| Compound | Symmetry | System | Theory | Electron affinity [eV] |
|---|---|---|---|---|
| fergusonite lutetium niobate(110) slab | - | 4.7 Å thin film | DFT (PBEsol) | 2.64 |
| Pb2CdSTe2 | P-3m1 | (11-20) surface, 8.7 Å film | EV93 | 3.19 |
| zirconium tetrafluoride | - | two-dimensional crystal | hybrid DFT (HSE06) | 3.52 |
| Cs2HgClBr3(100) slab | Immm | 10.9 Å thin film | DFT-LDA | 4.07 |
| In4GaAs4Sb(010) slab | Cm | 4.3 Å thin film | r²SCAN+D3(BJ)-ATM | 3.51 |
| CaMgSb(100) slab | I4/mmm | 4.4 Å thin film | MS-PBEl | 3.00 |
| Fr2ScInCl6 | Fm-3m | (110) surface, 15.4 Å film | HSEsol | 2.52 |
| Ba2AuP | Fm-3m | (110) surface, 16.5 Å film | MS1 | 2.23 |